Calculated properties

Crystal, Space group, Method, Result
BaRhF5, P2_12_12_1, r2SCAN, "rms displacement at 298 K (F, a) 0.121 Å; rms displacement at 298 K (F, b) 0.115 Å; rms displacement at 298 K (F, c) 0.115 Å"
Sc2AsSe, P6_3/mmc, r2SCAN, resistivity at 300 K 27.0 μΩ cm
lithium hydrogen selenite, P2_12_12_1, r2SCAN, elastic constant (C44) 12.6 GPa; elastic constant (C55) 14.7 GPa; elastic constant (C66) 10.7 GPa
tolovkite (IrSbS), P2_13, r2SCAN, vibrational free energy (50 K) 39 meV/atom; vibrational free energy (100 K) 37 meV/atom; vibrational free energy (200 K) 22 meV/atom; vibrational free energy (298 K) -2 meV/atom; vibrational free energy (600 K) -119 meV/atom; vibrational free energy (1000 K) -332 meV/atom